Simulation summary

According to DFT (PBE), Ca6SnPbO2 (space group Fm-3m) has a polycrystalline P-wave velocity of 5.097 km s⁻¹, an aggregate shear-wave velocity VS of 3.199 km s⁻¹ and a Debye temperature from elastic constants of 368.7 K.
At the DFT (PBEsol) level, AlGa2PAs2 (space group Imm2) shows a polycrystalline P-wave velocity of 5.543 km s⁻¹, an aggregate shear-wave velocity VS of 3.185 km s⁻¹ and a Debye temperature from elastic constants of 376.5 K.
At the PET-OMat-S (machine-learned potential) level, rock-salt VC (space group Fm-3m) shows a polycrystalline P-wave velocity of 9.835 km s⁻¹, an aggregate shear-wave velocity VS of 6.088 km s⁻¹ and a Debye temperature from elastic constants of 960.7 K.
According to MACE-MPA-0 (machine-learned potential), Ni4TiSiO8 (space group F-43m) has a polycrystalline P-wave velocity of 7.304 km s⁻¹, an aggregate shear-wave velocity VS of 3.827 km s⁻¹ and a Debye temperature from elastic constants of 589.1 K.